## BaSrSiO4 [P212121]
r²SCAN results
1D u_rms(Ba) at 0 K: 0.036 angstrom
1D u_rms(Sr) at 0 K: 0.040 angstrom
1D u_rms(Si) at 0 K: 0.041 angstrom
1D u_rms(O) at 0 K: 0.062 angstrom

## BGGSe [P1], hole carriers
HSE06 with spin–orbit coupling results
peak thermoelectric power factor per relaxation time at 300 K: 14 ×10¹⁰ W/(m K² s)
peak thermoelectric power factor per relaxation time at 600 K: 26 ×10¹⁰ W/(m K² s)
peak thermoelectric power factor per relaxation time at 900 K: 34 ×10¹⁰ W/(m K² s)

## CuScSeS [C2/m]
HSE06 with spin–orbit coupling results
σ/τ (undoped, best-conducting axis, 900 K): 0.00048 ×10¹⁸ per Ω m s
electrical conductivity divided by relaxation time (undoped, second-best conducting axis, 900 K): 0.00040 ×10¹⁸ per Ω m s
electrical conductivity divided by relaxation time (undoped, third-best conducting axis, 900 K): 0.00021 ×10¹⁸ per Ω m s

## palladium bismuth selenide Pd3Bi2Se2 [C2/m]
r²SCAN with spin–orbit coupling results
remark: The undoped crystal's own electrons and holes change the coefficient by 10 μV/K or more up to 10²¹ per cm³ at 300 K, up to 10²¹ at 600 K and up to 10²¹ at 900 K, and the second set's often at heavier doping and lower temperature too. Those values, of which some even have their sign reversed, hang on the overlap, and on giving electrons and holes the same relaxation time. r2SCAN can close a real gap. HSE06 gives these bands no gap
thermopower S at 300 K (undoped, direction of third-highest electrical conductivity): -3 μV K⁻¹
thermopower S at 600 K (undoped, direction of third-highest electrical conductivity): -3 μV K⁻¹
thermopower S at 900 K (undoped, direction of third-highest electrical conductivity): -3 μV K⁻¹